[MACE-MPA-0 (machine-learned potential)] BaBe3O4 in P-62c, No. 190: lowest zone-center optical phonon frequency (negative if imaginary) = 80.74 cm-1
[PBE] Co2NiSi6 in Immm, No. 71: formation energy from the elements = -0.5 eV/atom
[PET-OMAD-S+D3(BJ) (machine-learned potential)] GeSi2N4 in P21/m, No. 11, +1.6% equibiaxial strain in (001): V/N = 11 Å3/atom
[HSE06] GeSi2 in P-3m1, -3.6% biaxial strain in the (0001) plane, other dimensions held: calculated bandgap = 0.6 eV
[PET-OMat-S (machine-learned potential)] Li4AgInGe2 in R-3m: G_VRH = 12.82 GPa, VRH-averaged elastic modulus E = 34.96 GPa, elastic stiffness constant C11 = 81.95 GPa, elastic stiffness constant C12 = 29.31 GPa, elastic stiffness constant C13 = 17.60 GPa, elastic stiffness constant C33 = 90.27 GPa
[vdW-DF-cx] PbZnS2 in Cm, No. 8, using the PbCdS2 cell parameters: calculated direct band gap = 1.186 eV
[rSCAN] AlB3As4 in P-43m, No. 215, -1.5% equibiaxial strain in (001): electron effective mass m* = 0.31 mₑ
[PET-MAD-S 1.6 (machine-learned potential)] orthorhombic W2C, uniaxial strain ∥ [001]: +1.6%: V/N = 13 Å3/atom
[r2SCAN] WCrP2I2 in P-6m2, No. 187, using the WMoP2I2 cell parameters (remark: doubtful): near-Fermi-level density of states (DOS, window half-width ≈ 0.2 eV) = 0.677 states/eV per atom
[rev-vdW-DF2] MnPTe3 in C2: average distance from the Te site to its first coordination shell = 2.565 angstrom
[PBEsol] CeAlGe in I41md, No. 109, uniaxial strain ∥ [100]: +3%: calculated bandgap = 0.0 eV
[SevenNet-0 (machine-learned potential)] Sr2ZrNbO6 in P4/mmm, No. 123: lowest zone-center optical phonon frequency (negative if imaginary) = -38.48 cm-1
[HSE06@PBE] SnMgO2, two-dimensional crystal, in-plane strain: +2%, biaxial (remark: doubtful: the k-points may have missed a band edge, or a crossing of bands): calculated bandgap = 3.1 eV
[PBEsol] MoTiCN in P4/mmm, No. 123 (remark: doubtful: it includes the strain energy of another functional's geometry): formation energy from the elements = -0.8 eV/atom
[HSE06] SnGeSe2, two-dimensional crystal, in-plane strain: +4%, biaxial: calculated bandgap = 1.7 eV
[PET-OMat-S (machine-learned potential)] hexagonal delafossite CuScO2 (remark: without LO-TO splitting): maximum zone-center phonon frequency (no LO-TO splitting) = 719 cm-1